Computed values

NH3 adsorbed on bare wurtzite-phase ZnO(10-10), not dissociated, surface concentration 0.75E14 cm-2 by r2SCAN+rVV10 => shortest bond from adsorbate N to surface Zn 2.04 Å, d_min(H···O) for N-H···O hydrogen bonds donated by the adsorbate 1.80 Å, largest Δr(N–H) upon adsorption 0.026 Å